Within HSE06, HgGeF6 (P-1) is found to have an assured HSE06 electron DOS effective mass of 0.46 m_e and a smallest HSE06 direct gap between the first and second conduction bands near the band edge (up to 5 eV) of 1.82 eV. LiBeSb (R3m) was studied in HSE06, where its assured HSE06 electron DOS effective mass equals 2.01 m_e, its smallest HSE06 direct gap between the first and second conduction bands near the band edge (up to 5 eV) equals 0.03 eV and its limited electron m*_DOS (HSE06) equals 2.01 m_e. Bi₂S₃ (C2/m, monoclinic) was studied in HSE06, where its assured HSE06 electron DOS effective mass equals 0.82 m_e, its smallest HSE06 direct gap between the first and second conduction bands near the band edge (up to 5 eV) equals 0.58 eV and its mean intralayer effective mass of electrons with the HSE06 hybrid functional equals 0.27 m_e. Tl₂PbTeCl₂ (I4/mmm, tetragonal) was studied in HSE06, where its assured HSE06 electron DOS effective mass equals 0.52 m_e and its smallest HSE06 direct gap between the first and second conduction bands near the band edge (up to 5 eV) equals 0.63 eV. Nb2OTe4Cl10 (P-1) was studied in HSE06, where its assured HSE06 electron DOS effective mass equals 1.62 m_e and its smallest HSE06 direct gap between the first and second conduction bands near the band edge (up to 5 eV) equals 0.68 eV. Tl₂TeCl₆ (Fm3̄m, cubic) was studied in HSE06, where its assured HSE06 electron DOS effective mass equals 1.58 m_e and its smallest HSE06 direct gap between the first and second conduction bands near the band edge (up to 5 eV) equals 0.69 eV. PbLa2S4 (I-42d) was studied in HSE06, where its assured HSE06 electron DOS effective mass equals 1.04 m_e, its smallest HSE06 direct gap between the first and second conduction bands near the band edge (up to 5 eV) equals 0.54 eV and its limited electron m*_DOS (HSE06) equals 1.04 m_e.